Simulation summary

Task: estimate the PBE0-D3(BJ)/SMD//B3LYP-D4 result for the aqueous cleavage of the Si-N bond of SiF3-N(SiH3)2 (a cluster model of silicon nitride) by water (helped by H2SO4) (3 further explicit waters, etchant at 1 mol/L, its parts already together, associative path) (remark: this method missed its lab check; ωB97M-V's Si-N barriers are far below those from measured etch rates).
Answer: Gibbs energy barrier at 25 °C (largest rise from the reactants or any minimum reached first) 54.2 kJ/mol and log10 of the Eyring rate per bond in s⁻¹ (25 °C, 1 mol/L of preassociated etchant) 3.3

Q: What does ωB97M-V/SMD//B3LYP-D4 give for Si–C acid hydrolysis by H3O⁺(aq) in SiC or SiCO modeled as a Si(OH)3-CH2SiH3 cluster (no further explicit waters, etchant at 1 mol/L, direct path with no adduct) (remark: this method missed its lab check; with so few waters the separated reactants lie too high, so the etchant seems too reactive)?
A: The Gibbs energy barrier at 25 °C (largest rise from the reactants or any minimum reached first) is 123.9 kJ/mol, the log10 of the Eyring rate per bond in s⁻¹ (25 °C, 1 mol/L of etchant) is -8.9 and the log10 of the second-order Eyring rate constant per bond in L mol⁻¹ s⁻¹ (25 °C, dilute limit) is -8.2.

Task: estimate the ωB97M-V/C-PCM//B3LYP-D4 result for V–O bond cleavage in VO(OH)2-OVO(OH)2 (a cluster model of V2O5) by H3PO4 in aqueous solution (3 further explicit waters, etchant at 1 mol/L, a path on which the metal first binds the new group) (remark: this method missed its lab check; the metal has fewer neighbors than in many solids, so may react far more easily than its film; the metal may hold too few waters; ωB97M-V's barriers on metals are below measured ones; forms with a further bridge, which can be much lower, were left out).
Answer: Gibbs energy barrier at 25 °C (largest rise from the reactants or any minimum reached first) 53.1 kJ/mol and log10 of the Eyring rate per bond in s⁻¹ (25 °C, 1 mol/L of etchant) 3.5

Task: estimate the PBE0-D3(BJ)/SMD//B3LYP-D4 result for the aqueous cleavage of the Si-O bond of Si(OH)-O at a corner of the cage Si4O6, whose other corners bear H (a cluster model of SiO2) by water (3 further explicit waters, in pure water, an alternative to the lowest path found, associative path) (remark: this method missed its lab check).
Answer: Gibbs energy barrier at 25 °C (largest rise from the reactants or any minimum reached first) 63.7 kJ/mol

Q: What does LC-ωPBE-D3(BJ)/SMD//B3LYP-D4 give for In-N bond breaking by H2O in the water-solvated In(OH)F(H2O)-NHIn(OH)2(H2O) cluster model of InN (3 further explicit waters, in pure water, hydrolysis) (remark: this method missed its lab check; the metal has fewer neighbors than in many solids, so may react far more easily than its film; the metal may hold too few waters; ωB97M-V's barriers on metals are below measured ones; forms with a further bridge, which can be much lower, were left out)?
A: The Gibbs energy barrier at 25 °C (largest rise from the reactants or any minimum reached first) is 68.5 kJ/mol and the log10 of the Eyring rate per bond in s⁻¹ (25 °C, in pure water) is 0.8.

Q: What does ωB97M-V/C-PCM//B3LYP-D4 give for the aqueous cleavage of the Si-O bond of Si(CH2SiH3)(OH)2-OSiH3 (a cluster model of a low-k film or a silane's monolayer) by F⁻ (3 further explicit waters, etchant at 1 mol/L, associative path) (remark: this method missed its lab check)?
A: The Gibbs energy barrier at 25 °C (largest rise from the reactants or any minimum reached first) is 62.4 kJ/mol and the log10 of the Eyring rate per bond in s⁻¹ (25 °C, 1 mol/L of etchant) is 1.9.

Task: estimate the LC-ωPBE-D3(BJ)/SMD//B3LYP-D4 result for the aqueous cleavage of the Si-O bond of Si(OH)2(O⁻)-OSiH3 (a cluster model of SiO2 in an alkali) by acid hydrolysis with H3O⁺ (3 further explicit waters, etchant at 1 mol/L, associative path) (remark: this method missed its lab check).
Answer: Gibbs energy barrier at 25 °C (largest rise from the reactants or any minimum reached first) 70.9 kJ/mol and log10 of the Eyring rate per bond in s⁻¹ (25 °C, 1 mol/L of etchant) 0.4

Q: What does LC-ωPBE-D3(BJ)/SMD//B3LYP-D4 give for the aqueous cleavage of the Si-O bond of Si(OH)2-O in the ring Si(OH)2O(SiH2O)4 (a cluster model of SiO2) by water (helped by H3PO4) (3 further explicit waters, etchant at 1 mol/L, a second alternative to the lowest path found, associative path) (remark: this method missed its lab check)?
A: The Gibbs energy barrier at 25 °C (largest rise from the reactants or any minimum reached first) is 89.5 kJ/mol.